First-principles data

Formula & Symmetry & Theory & Theoretical minimum direct band gap [eV] \\
\hline
rhombohedral TlKI₂ & No. 160 & GGA-PBEsol & 2.679 \\